DFT results

formula & symmetry & system & theory & remark & result \\
\hline
Ru2In3Pb & Pmna & - & r2SCAN & - & volume per atom 22 Å^3/atom \\
Zr3Au3Zn3Al2Ga & P-1 & - & r2SCAN+SOC & doubtful: it includes the strain energy of another functional's geometry & formation energy -0.5 eV/atom \\
RbSnTe2 & I4/mcm & - & r2SCAN & - & volumetric mass density 5.063 g/cm³; average nearest-neighbor distance 3.153 Å; a 8.940 Å; length of lattice vector c 7.541 Å; avg. NN distance at the Rb site (10 neighbors) 3.784 Å \\
Pb4SnS2Se3 & R3m & - & r2SCAN & doubtful & m_e* 0.14 m_e \\
La4Ir3Zn & Pmm2 & - & PET-OMat-S (machine-learned potential) & - & polycrystalline shear modulus in the Voigt-Reuss-Hill approximation 19.01 GPa; VRH Young's modulus 52.55 GPa; Poisson's ratio (Voigt–Reuss–Hill average) 0.382; speed of sound (longitudinal, polycrystalline) 3.167 km s⁻¹; aggregate shear-wave velocity V_S 1.383 km s⁻¹; Debye temperature from elastic constants 159.0 K \\
Hf2InP & P63/mmc & - & r2SCAN & - & a 3.547 Å; length of lattice vector c 15.04 Å; volumetric mass density 10.19 g/cm³; average nearest-neighbor distance 2.655 Å; minimum distance from In to its nearest neighbors 3.083 Å; longest In bond length in the first coordination shell 3.083 Å \\
Fe6PtNi & Fm-3m & +2.25% biaxial strain parallel to (110) & PBEsol & - & magnetic moment 2.1 μ_B/atom \\
Pd3CuO & Pm-3m & - & BEEF-vdW & - & DOS within ~0.2 eV of E_F 0.623 states/eV per atom \\
RaTiF6 & R-3m & - & PBEsol & - & m_e* 4.50 m_e \\
Ti2Te & P63/mmc & - & PET-OMat-S (machine-learned potential) & - & bulk modulus 87 GPa \\
C17H10N5O8S4 & P-1 & - & rMS-RPBEl & doubtful & hole effective mass (harmonic mean over directions) 2.938 m_e \\
Sc3Li4Si4 & Immm & - & PET-OMat-S (machine-learned potential) & - & formation energy -0.5 eV/atom \\
Ni7GeSi6 & P4/mmm & - & MACE-MPA-0 (machine-learned potential) & - & volume per atom 12 Å^3/atom \\
In2GaBNP3 & P1 & - & PBEsol & doubtful: the gap is so narrow that the bands may be inverted & m_e* 0.22 m_e \\
Ti4Ga2GeC & P-3m1 & - & SevenNet-l3i5 (machine-learned potential) & - & volume per atom 15 Å^3/atom \\
LiICl2 & P63/mmc & - & r2SCAN & - & formation energy -1.1 eV/atom \\